First-principles data

crystal & symmetry & method & cell volume per atom [A^3/atom] \\
\hline
CaMgNbN3 & C2 & optB88-vdW & 14.2 \\
HgHfTiAg & Cmm2, orthorhombic & HISS+SOC & 19.1 \\
BaCa2Sn & Cmcm & r2SCAN+SOC & 40.0 \\
Mg$_{2}$Si$_{3}$O$_{8}$ & C2/m, monoclinic & DFT-PBEsol & 9.1 \\
SnSO & Imma, orthorhombic & DFT-PBEsol & 18.5 \\
Au2Cu & I4/mmm & SevenNet-0 (machine-learned potential) & 16.1 \\
InGa2N3 & Pmn21 & DFT-HSE06 & 12.6 \\
K2MgGeS4 & C2 & DFT-PBEsol & 25.7 \\
HfTi$_{2}$Ru$_{6}$Fe$_{3}$C$_{3}$ & C2/m, monoclinic & DFT-PBEsol & 12.0 \\
Y$_{2}$CBr$_{2}$ & C2/m, monoclinic & rev-vdW-DF2 & 23.5 \\
Fe$_{6}$ZnGe & P4/mmm, tetragonal & DFT-r2SCAN & 12.0 \\
SrSn2Se3 & Pmc21 & DFT-r2SCAN & 28.8 \\